Relaxed structures from a DFT study of the reaction SiH2Cl2* → SiHCl2* + H* on Ru/Si-terminated CsCl-type RuSi(110) precovered with 12.3 O per nm²

They can include metastable forms and reference structures, such as a clean host or a free molecule. Learned potentials proposed many of the starting structures, and made any amorphous part.

A slab (O12Ru32Si32), relaxed in rev-vdW-DF2 with the first 32 atoms held:
76
Lattice="10.1525 0 0 -3.3842 9.5719 0 0 0 25" pbc="T T F"
Ru 0.846 1.196 6
Si 3.384 1.196 6
Ru 5.922 1.196 6
Si 8.46 1.196 6
Si 0 3.59 6
Ru 2.538 3.59 6
Si 5.076 3.59 6
Ru 7.614 3.59 6
Ru -0.846 5.982 6
Si 1.692 5.982 6
Ru 4.23 5.982 6
Si 6.768 5.982 6
Si -1.692 8.375 6
Ru 0.846 8.375 6
Si 3.384 8.375 6
Ru 5.922 8.375 6
Si 0 0 8.072
Ru 2.538 0 8.072
Si 5.076 0 8.072
Ru 7.614 0 8.072
Ru -0.846 2.393 8.072
Si 1.692 2.393 8.072
Ru 4.23 2.393 8.072
Si 6.768 2.393 8.072
Si -1.692 4.786 8.072
Ru 0.846 4.786 8.072
Si 3.384 4.786 8.072
Ru 5.922 4.786 8.072
Ru -2.538 7.179 8.072
Si 0 7.179 8.072
Ru 2.538 7.179 8.072
Si 5.076 7.179 8.072
Ru 0.831 1.202 10.027
Ru 5.936 1.185 10.036
Ru 2.549 3.603 10.046
Ru 4.233 6.007 10.006
Ru 5.914 8.382 10.021
Si 8.469 1.14 10.118
Si -0.001 3.564 10.098
Ru 7.591 3.563 10.055
Ru -0.816 6.036 10.055
Si 1.747 5.969 10.097
Ru 0.891 8.409 10.068
Si 3.432 8.361 10.122
Si 3.34 1.235 10.195
Si 5.023 3.546 10.165
Si 6.772 5.987 10.159
Si -1.75 8.388 10.175
Ru 9.25 2.41 12.028
Ru 0.811 4.785 12.007
Ru 5.86 4.792 12.056
Ru 2.564 7.151 12.074
Ru -0.888 9.519 12.08
Ru 7.436 0.042 12.165
Ru 4.427 2.196 12.192
Ru 7.48 7.198 12.164
Si 1.466 9.325 12.332
Si 6.853 2.664 12.408
Si -0.337 6.886 12.582
O 0.785 3.007 13.011
O 9.121 0.709 13.108
O 2.445 5.385 13.076
O 4.17 7.784 13.146
Si 2.102 2.022 13.217
Si 3.804 4.459 13.311
Si 7.958 5.059 13.44
O 0.569 8.097 13.401
Si -3.224 9.186 13.543
O 7.819 3.41 13.732
O -0.581 5.538 13.669
Si 5.605 6.957 13.807
O 1.406 0.689 14.062
O 3.174 3.055 14.087
O 4.733 5.524 14.235
O 7.156 6.163 14.358
O 6.079 8.337 14.704
